[a collision-limit estimate on PBE0-D3(BJ)] gas-phase reaction HfCl3(OPh) → HfCl3 + OPh (remark: not checked against measurements): log10 of the upper-bound first-order rate constant (s⁻¹) in the high-pressure limit at 200 °C = -28.1, log10 of the upper-bound first-order rate constant (s⁻¹) in the high-pressure limit at 300 °C = -19.9, log10 of the upper-bound first-order rate constant (s⁻¹) in the high-pressure limit at 400 °C = -14.1
[GGA-PBEsol] wurtzite-type ZnO containing Y at 12.5% of cation sites and charge-balancing cation vacancies at 6.25% of cation sites, unstressed, disorder represented by a single Zn39Y6O48 quasirandom cell (remark: not checked against measurements): piezoelectrically stiffened longitudinal sound velocity along the c axis = 5.95 km/s
[r2SCAN meta-GGA] interstitial Ag in amorphous Ru72B28, relaxed from the largest voids, site-averaged (remark: a learned potential made the glass): net atomic charge of Ag at its resting site from Bader analysis = 0.02 e, volume assigned to silver at rest by Bader partitioning of the charge density = 14.5 Å3, local magnetic moment of Ag in the relaxed position = 0 Bohr magnetons, relaxed NN distance around Ag = 2.36 Å
[TASK on r2SCAN geometries] α-Ga2O3 (R-3c) with Zr/(Zr+Ga) = 6.25% (2.6×10²¹ cm⁻³), periodic charge-neutral doping, pristine r2SCAN lattice constants, SOC not included (remark: the same calculation in HSE06 missed its lab check; dopant states pin the Fermi level, so the carrier count is an estimate): m*_opt (undoped host, rigid bands, same electron concentration) = 0.508 m_e, unscreened plasma energy of the undoped host in the rigid-band approximation at the same electron concentration = 2.40 eV
[harmonic transition-state theory on optB88-vdW//rev-vdW-DF2] the reaction TiCp2* → Ti(cyclo[CCHCHCHCH])(Cp)* + H* on Si/Ti-terminated C54-TiSi2(131) (axes a < b < c) (remark: the same calculation in rev-vdW-DF2 missed its lab check on barriers; an adsorbate's ring lies on the surface, and has nearly left its metal): log10 k_fwd (s⁻¹) at 200 °C = 4.3, log10 k_fwd (s⁻¹) at 300 °C = 5.8, log10 k_fwd (s⁻¹) at 400 °C = 6.8, lg(k_rev/s⁻¹) at 300 °C, site-normalised, unit coverages = 4.8
[r2SCAN meta-GGA] amorphous In-Ga-Zn oxide (In:Ga:Zn = 4:1:1), O atom (bonded to 3 In; to 4 In without the defect; 2.84 Å from the defect) at an O vacancy (charge +2; the missing O was bonded to 2 In and 1 Ga; nearest metals Ga at 2.2 Å, In at 2.3 Å, In at 2.4 Å, Zn at 3.0 Å and In at 3.0 Å) (remark: not checked against measurements; a learned potential made the glass; includes a lasting rearrangement of the glass; without the cell's charged background, about 0.2 eV higher per unit of positive charge; with the core hole its sign may differ): initial-state O 1s core-level binding energy shift relative to the O average in the defect-free film = 0.05 eV, O 1s BE shift (initial state only, same atom, defective minus pristine) = 0.32 eV
[LAK on r2SCAN geometries] a-Ga-Zn-O (cation ratio Ga:Zn = 1:2), Ga atom (with a share of the trapped electrons; neighbours O at 1.89, 1.93 and 1.96 Å; nearest metal Ga at 2.52 Å; 1.64 Å from the defect) at an O vacancy with one H 2.8 Å away (charge -1; as H on metal; the missing O was bonded to 3 Ga; the metals nearest to the vacant site are Ga at 1.5 Å, Ga at 1.6 Å, Ga at 2.5 Å, Zn at 3.3 Å and Zn at 3.7 Å) (remark: such values missed their lab check; a learned potential made the glass; metals trap two of the electrons, and in HSE06 such forms are almost never as stable as charge +1; the sign means little, as η is near 1): C_Q(⁷¹Ga) = -22.7 MHz, quadrupolar asymmetry parameter ηQ = 0.96
[PBEsol on r2SCAN geometries] NW (Pm-3m), Ga(i) diffusion (remark: not checked against measurements): Em (3D) = 5.49 eV, dissolution energy of Ga at the rate-limiting saddle point (reference: bulk gallium) = 6.79 eV
[r2SCAN on r2SCAN+rVV10 geometries] amorphous MgAl2O4, one N2 molecule, at one cell's lowest site, centred 1.59 Å from the nearest atom of the undisturbed glass, closest contact N to Mg 2.27 Å (remark: not checked against measurements; a learned potential made the glass; bonds of the glass change): dissolution energy (referenced to the free gas, negative if favorable) = 1.25 eV
[HSE06 hybrid DFT] O_i in a-In-Ga-Zn-O (In:Ga:Zn = 2:1:2), at a site where it rests at charge 0 as a peroxide ion, with O bonded to Ga at 1.97 Å, In at 2.24 Å, and O bonded to Zn at 1.98 Å, Zn at 2.00 Å, Zn at 2.43 Å (remark: a learned potential made the glass; not checked against measurements, and a related check on crystals missed; one site in one model; a lower form exists; includes a lasting rearrangement of the glass): (0/-2) CTL above the VBM = 1.41 eV
[GGA-PBEsol] sphalerite-type ZnO with Li and Al occupying 16.7% and 16.7% of the cation sublattice, respectively, unstressed, disorder represented by a single Zn32Li8Al8O48 quasirandom cell (remark: not checked against measurements): lattice parameter a = 4.477 Å
[r2SCAN meta-GGA] 2H-S2W, complex formed by Cl replacing S and a H interstitial, 2H polytype, at the measured lattice, charge 0, Cs symmetry, local vibrational mode: the highest of 6, mainly a stretch of W-H: harmonic frequency = 2338 cm-1, harmonic LVM frequency ω after D-for-H substitution at the defect = 1658 cm-1
[harmonic transition-state theory on rev-vdW-DF2] decomposition of Si3H8* to SiH3SiH2* + SiH3* on Si-terminated TaSi2(10-12) with an overlayer of 11.8 Si atoms nm⁻², supercell area of 1.53 nm² (remark: this method missed its lab check on clean surfaces' barriers): log10 k_fwd (s⁻¹) at 200 °C = 1.6, log10 k_fwd (s⁻¹) at 300 °C = 3.3, log10 k_fwd (s⁻¹) at 400 °C = 4.6, lg(k_rev/s⁻¹) at 300 °C, site-normalised, unit coverages = -8.0, common logarithm of the reaction probability per molecule striking the surface from the gas at 300 °C = -7.9
[a mean-field microkinetic model on r2SCAN+rVV10//rev-vdW-DF2 (worse than guessing on published processes)] Ru growth on Ru(0001) by thermal ALD with Ru(hfac)2(CO)2 and N2O pulses, in that order, doses: 10 Pa for 2 s then 100 Pa for 10 s, with 5 s purges, hfac: hexafluoroacetylacetonate (remark: this model missed its lab check; the model has no sink for the precursor's carbon, so any that stays limits growth; no growth of Ru, with solid RuO2 favoured; that may be false, as this functional puts deposition too far uphill): net per-cycle Ru growth at 300 °C = 0.00 atoms/nm², net per-cycle Ru growth at 400 °C = 0.00 atoms/nm²
[DD-r2SCAN] rhombohedral LaAlO3 (R-3c), Mg on Al's site, net spin 2 μB at charge +1 and 1 μB at charge 0 (remark: from an extrapolated curve; such values missed their lab check): Franck–Condon energy EFC in final charge state +1, from the ground-state geometry of initial charge state 0 = 0.88 eV, electron–phonon coupling strength (Huang–Rhys factor) in charge state +1, from the geometry of charge state 0 = 24
[HSEsol] 4H-CSi, complex formed by Be replacing Si and S replacing C, minimum-energy configuration at every charge state (remark: not checked against measurements): (+1/0) CTL above the VBM = 0.07 eV, pressure coefficient of the energy separation from the VBM up to the (+1/0) level = -3 meV/GPa, pressure derivative of the (+1/0) level depth below the conduction-band minimum = 5 meV/GPa